Computed values

1. HgCd$_{4}$Se$_{5}$ in R3m, P = 8 GPa: PBEsol0+SOC V/N 25 A^3/atom
2. BaSbO3 in R-3: SevenNet-l3i5 (machine-learned potential) V/N 16 A^3/atom
3. NiBi2 in C2/m: WC V/N 23 A^3/atom
4. CaAs2O6 in C2/m: GGA-PBEsol (remark: doubtful) V/N 15 A^3/atom
5. Cd$_{3}$MgTe$_{4}$ in P3m1: r²SCAN V/N 35 A^3/atom
6. TiSi3O8 in P2/m: r²SCAN V/N 8 A^3/atom
7. Ga$_{2}$Ir$_{2}$Gd in I4/mmm, ε_[001] = +2%, uniaxial: GGA-PBEsol V/N 18 A^3/atom
8. ZnSiPAs in I2$_{1}$2$_{1}$2$_{1}$: GGA-PBEsol V/N 20 A^3/atom